amorphous mixed oxide of indium, gallium and zinc in the atomic proportions 1:4:1, O atom (bonded to 2 Ga and 1 Zn at 1.84 to 2.04 Å), quenched sample no. 6, free of defects; r²SCAN with semicore states (remark: such values missed their lab check; a learned potential made the glass); C_Q(¹⁷O) 4.18 MHz
non-crystalline In-Ga oxide of metal composition In:Ga = 1:5, O atom (bonded to 1 In and 3 Ga; 3.01 Å from the defect) at interstitial H (charge +1; as a hydroxyl; nearest metals Ga at 2.3 Å, In at 2.6 Å, Ga at 2.7 Å, In at 2.9 Å and In at 2.9 Å); HSE06 on r²SCAN geometries (remark: such values missed their lab check; a learned potential made the glass); C_Q(¹⁷O) 2.86 MHz
non-crystalline Ga-Zn oxide of metal composition Ga:Zn = 1:5, O atom (bonded to 1 Ga and 3 Zn; 3.56 Å from the defect) at interstitial H (charge +1; as a hydroxyl; nearest metals Zn at 2.4 Å, Zn at 2.5 Å, Zn at 2.5 Å, Zn at 2.6 Å and Zn at 2.8 Å); LAK on r²SCAN geometries (remark: such values missed their lab check; a learned potential made the glass; includes a lasting rearrangement of the glass); C_Q(¹⁷O) 2.29 MHz
non-crystalline In-Zn oxide of metal composition In:Zn = 5:1, O atom (bonded to 3 In; 3.00 Å from the defect) at an O vacancy (charge +2; the missing O was bonded to 4 In; nearest metals In at 2.4 Å, In at 2.4 Å, In at 2.5 Å, In at 2.6 Å and Zn at 3.7 Å); HSE06 on r²SCAN geometries (remark: such values missed their lab check; a learned potential made the glass); C_Q(¹⁷O) 5.51 MHz
amorphous In-Zn oxide (In:Zn = 1:5), O atom (neighbours Zn at 1.94 Å (which has 4 O), Zn at 1.95 Å (4 O), Zn at 2.02 Å (4 O), In at 2.23 Å (6 O); 3.99 Å from the defect) at an O vacancy (charge 0; the missing O was bonded to 2 In and 2 Zn; nearest metals In at 1.2 Å, Zn at 2.0 Å, In at 2.5 Å, Zn at 2.7 Å and Zn at 3.6 Å); DFT (r2SCAN) (remark: such values missed their lab check; a learned potential made the glass); C_Q(¹⁷O) 2.26 MHz; asymmetry ηQ of the quadrupole coupling tensor 0.49
amorphous mixed oxide of indium, gallium and zinc in the atomic proportions 2:1:3, O atom (bonded to 2 Ga and 1 Zn at 1.86 to 1.95 Å), quenched sample no. 7, free of defects; LAK on r²SCAN geometries (remark: such values missed their lab check; a learned potential made the glass); C_Q(¹⁷O) 3.43 MHz
non-crystalline In-Ga oxide of metal composition In:Ga = 1:2, O atom (bonded to 2 In and 2 Ga; 3.85 Å from the defect) at interstitial H (charge -1; as H on metal; nearest metals Ga at 1.7 Å, In at 1.9 Å, Ga at 3.1 Å, Ga at 3.2 Å and In at 3.2 Å); HSE06 on r²SCAN geometries (remark: such values missed their lab check; a learned potential made the glass; usually not the lowest form at this charge; includes a lasting rearrangement of the glass); C_Q(¹⁷O) -1.30 MHz
non-crystalline Ga-Zn oxide of metal composition Ga:Zn = 1:2, O atom (bonded to 1 Ga and 2 Zn; 3.10 Å from the defect) at an O vacancy (charge 0; the missing O was bonded to 1 Ga and 3 Zn; nearest metals Zn at 1.4 Å, Ga at 1.7 Å, Zn at 1.9 Å, Zn at 2.4 Å and Zn at 3.4 Å); DFT (r2SCAN) (remark: such values missed their lab check; a learned potential made the glass); C_Q(¹⁷O) 4.57 MHz; asymmetry ηQ of the quadrupole coupling tensor 0.19
amorphous In-Zn oxide (In:Zn = 1:3), O atom (bonded to 2 In and 2 Zn; 3.15 Å from the defect) (the higher in coupling of 2 such) at an O vacancy holding one H (charge -1; as H on metal; the missing O was bonded to 2 In and 1 Zn; nearest metals Zn at 1.9 Å, In at 2.1 Å, In at 2.2 Å, Zn at 2.6 Å and Zn at 2.9 Å); DFT (r2SCAN) (remark: such values missed their lab check; a learned potential made the glass; it may ionize in a larger cell; metals trap two of the electrons, and in HSE06 such forms are almost never as stable as charge +1); C_Q(¹⁷O) 3.72 MHz; asymmetry ηQ of the quadrupole coupling tensor 0.25
amorphous In-Ga-Zn oxide (In:Ga:Zn = 1:2:1), O atom (neighbours Ga at 1.79 Å (which has 4 O), Zn at 1.94 Å (4 O), Ga at 2.00 Å (4 O); 2.64 Å from the defect) at interstitial H (charge -1; as H on metal; nearest metals Ga at 1.6 Å, Ga at 2.7 Å, Zn at 2.7 Å, Zn at 3.0 Å and Zn at 3.3 Å); LAK on r²SCAN geometries (remark: such values missed their lab check; a learned potential made the glass; usually not the lowest form at this charge); C_Q(¹⁷O) 5.00 MHz; asymmetry ηQ of the quadrupole coupling tensor 0.73
Ga2O3 in the amorphous state, O atom (bonded to 3 Ga; 3.32 Å from the defect) at interstitial H (charge -1; as H on metal; nearest metals Ga at 1.5 Å, Ga at 2.5 Å, Ga at 2.8 Å, Ga at 3.2 Å and Ga at 3.4 Å); HSE06 on r²SCAN geometries (remark: such values missed their lab check; a learned potential made the glass; usually not the lowest form at this charge); C_Q(¹⁷O) 6.12 MHz
amorphous mixed oxide of indium, gallium and zinc in the atomic proportions 1:3:6, O atom (bonded to 1 Ga and 3 Zn; 3.29 Å from the defect) at an O vacancy holding one H (charge -1; as H on metal; the missing O was bonded to 1 Ga and 3 Zn; nearest metals Zn at 1.9 Å, Zn at 2.0 Å, Ga at 2.1 Å, Zn at 2.7 Å and Ga at 2.8 Å); LAK on r²SCAN geometries (remark: such values missed their lab check; a learned potential made the glass; metals trap two of the electrons, and in HSE06 such forms are almost never as stable as charge +1); C_Q(¹⁷O) 2.29 MHz